{"compound": "tin(IV) oxide (SnO2)", "space_group": "No. 164", "system": "2D slab, 1-layer-thick film", "method": "rev-vdW-DF2", "remark": "doubtful", "reciprocal of the direction-averaged inverse hole effective mass [m_e]": 3.606}
{"compound": "MgSnSi2O6", "space_group": "No. 146", "system": "2D slab, 1-layer-thick film", "method": "HSE06+D3", "remark": "doubtful", "reciprocal of the direction-averaged inverse hole effective mass [m_e]": 6.407}
{"compound": "KTlCdSiS4", "space_group": "I222", "method": "mBJ", "reciprocal of the direction-averaged inverse hole effective mass [m_e]": 2.078}
{"compound": "BaSrMg4Ti4O14", "space_group": "No. 8", "method": "r2SCAN", "remark": "doubtful", "reciprocal of the direction-averaged inverse hole effective mass [m_e]": 2.003}
{"compound": "As2O3", "space_group": "C2", "system": "sheet, 4 layers", "method": "r2SCAN+D3(BJ)", "reciprocal of the direction-averaged inverse hole effective mass [m_e]": 1.071}
{"compound": "scandium indium nitride ScIn2N3", "space_group": "No. 164", "method": "LDA", "reciprocal of the direction-averaged inverse hole effective mass [m_e]": 0.419}
{"compound": "Cd10S2Te3Se5", "space_group": "Pm", "method": "r2SCAN", "reciprocal of the direction-averaged inverse hole effective mass [m_e]": 0.264, "mixing enthalpy with respect to Cm Cd5STe4 and Cm Cd5SSe4 [meV atom⁻¹]": 8.518}
{"compound": "HfZrN2O", "space_group": "No. 107", "method": "LDA", "remark": "doubtful", "reciprocal of the direction-averaged inverse hole effective mass [m_e]": 0.581}
{"compound": "magnesium zinc tungsten nitride MgZn3W4N8", "space_group": "No. 12", "method": "r2SCAN", "reciprocal of the direction-averaged inverse hole effective mass [m_e]": 0.570, "mixing enthalpy with respect to P63/mmc MgWN2 and P63/mmc ZnWN2 [meV atom⁻¹]": -1.474}
{"compound": "ZnIn2Se4", "space_group": "P3m1", "method": "r2SCAN+D3(BJ)", "reciprocal of the direction-averaged inverse hole effective mass [m_e]": 0.225}
{"compound": "MgTa2Se3S", "space_group": "No. 31", "method": "PBEsol", "remark": "doubtful: the gap is so narrow that the bands may be inverted", "reciprocal of the direction-averaged inverse hole effective mass [m_e]": 0.661}
{"compound": "KInSbH", "space_group": "R3m", "method": "MS-PBEl", "remark": "doubtful", "reciprocal of the direction-averaged inverse hole effective mass [m_e]": 0.183}
{"compound": "barium aluminum oxide (BaAl2O4)", "space_group": "No. 11", "method": "WC", "remark": "doubtful", "reciprocal of the direction-averaged inverse hole effective mass [m_e]": 2.092}
{"compound": "CsLiCuAgBr4", "space_group": "C2", "method": "PBEsol", "reciprocal of the direction-averaged inverse hole effective mass [m_e]": 1.046, "maximum phonon frequency at Γ (simulation cell) [cm⁻¹]": 312.5, "mixing enthalpy with respect to I222 CsLiCu2Br4 and I222 CsLiAg2Br4 [meV atom⁻¹]": 1.304}
{"compound": "zinc orthoarsenite (Zn3As2O6)", "space_group": "No. 14", "method": "HSE06", "remark": "doubtful", "reciprocal of the direction-averaged inverse hole effective mass [m_e]": 3.191}
{"compound": "SrCaAg4Ge2S8", "space_group": "P222", "method": "PBEsol", "remark": "doubtful: the gap is so narrow that the bands may be inverted", "reciprocal of the direction-averaged inverse hole effective mass [m_e]": 0.361}
{"compound": "CsIBr", "space_group": "No. 8", "method": "mTASK", "remark": "doubtful", "reciprocal of the direction-averaged inverse hole effective mass [m_e]": 2.238}
{"compound": "BaTaSbO6", "space_group": "P312", "method": "PBEsol", "reciprocal of the direction-averaged inverse hole effective mass [m_e]": 1.907, "GH [GPa]": 38.38, "E_VRH [GPa]": 101.0, "maximum phonon frequency at Γ (simulation cell) [cm⁻¹]": 718.9, "mixing enthalpy with respect to P-31m BaTa2O6 and P-31m BaSb2O6 [meV atom⁻¹]": 35.11, "Poisson's ratio νH in the Hill approximation": 0.316}
{"compound": "CaMnOS", "space_group": "No. 36", "method": "PBEsol", "remark": "not the ground state", "reciprocal of the direction-averaged inverse hole effective mass [m_e]": 3.159, "GH [GPa]": 30.58, "E_VRH [GPa]": 80.62, "largest atomic spin magnetic moment [μ_B]": 3.872, "Poisson's ratio νH in the Hill approximation": 0.318, "longitudinal acoustic velocity (polycrystalline average) [km s⁻¹]": 5.860}
{"compound": "Zn2PCl", "space_group": "No. 122", "method": "mBEEF", "reciprocal of the direction-averaged inverse hole effective mass [m_e]": 1.002}
{"compound": "TiSiC2", "space_group": "No. 156", "method": "WC", "reciprocal of the direction-averaged inverse hole effective mass [m_e]": 0.354}
{"compound": "GdSI", "space_group": "No. 59", "system": "2D slab, 1-layer-thick film", "method": "HSE06+D3(BJ)", "reciprocal of the direction-averaged inverse hole effective mass [m_e]": 0.441, "largest atomic spin magnetic moment [μ_B]": 7.017}
{"compound": "Li4Sn2SO5", "space_group": "No. 8", "method": "PBEsol", "remark": "doubtful", "reciprocal of the direction-averaged inverse hole effective mass [m_e]": 4.866}
{"compound": "C7NH3Se", "space_group": "No. 1", "method": "r2SCAN+rVV10", "remark": "doubtful", "reciprocal of the direction-averaged inverse hole effective mass [m_e]": 0.508}
{"compound": "Mg2CdHgTe4", "space_group": "P3m1", "method": "PBEsol", "reciprocal of the direction-averaged inverse hole effective mass [m_e]": 0.168, "GH [GPa]": 12.30, "E_VRH [GPa]": 33.36, "second-order elastic constant C11 [GPa]": 56.78, "second-order elastic constant C12 [GPa]": 32.72}
{"compound": "Cs2HfBr2Cl3I", "space_group": "Fmm2", "method": "r2SCAN", "reciprocal of the direction-averaged inverse hole effective mass [m_e]": 0.873, "GH [GPa]": 6.04, "E_VRH [GPa]": 15.25, "mixing enthalpy with respect to I4mm Cs2HfBr5I and I4mm Cs2HfCl5I [meV atom⁻¹]": 2.215, "Poisson's ratio νH in the Hill approximation": 0.263, "longitudinal acoustic velocity (polycrystalline average) [km s⁻¹]": 2.105}
{"compound": "Ba7PbSi4O16", "space_group": "Pm", "method": "r2SCAN", "remark": "doubtful", "reciprocal of the direction-averaged inverse hole effective mass [m_e]": 5.060}
{"compound": "SnZnSSe", "space_group": "No. 160", "system": "2D slab, 1-layer-thick film", "method": "rev-vdW-DF2", "reciprocal of the direction-averaged inverse hole effective mass [m_e]": 1.976}
{"compound": "rubidium potassium selenide RbKSe5", "space_group": "No. 8", "method": "rev-vdW-DF2", "reciprocal of the direction-averaged inverse hole effective mass [m_e]": 0.527}
{"compound": "Sc2SbAsS6", "space_group": "Pm", "method": "LDA", "reciprocal of the direction-averaged inverse hole effective mass [m_e]": 0.785, "GH [GPa]": 21.66, "E_VRH [GPa]": 55.63, "maximum phonon frequency at Γ (simulation cell) [cm⁻¹]": 345.3, "Poisson's ratio νH in the Hill approximation": 0.284}
{"compound": "SiC3N4", "space_group": "No. 6", "method": "r2SCAN", "reciprocal of the direction-averaged inverse hole effective mass [m_e]": 0.693, "mixing enthalpy with respect to Pnnm CN and Pnnm SiN [meV atom⁻¹]": 230.6}
{"compound": "Tl2PdClBr3", "space_group": "Amm2", "method": "r2SCAN+SOC", "reciprocal of the direction-averaged inverse hole effective mass [m_e]": 0.657}